First-principles data

Pd₃Bi₂ [Ibam, no. 72] by r²SCAN -> permittivity at 633 nm (ε1) -7.1, permittivity at 633 nm (ε2) 20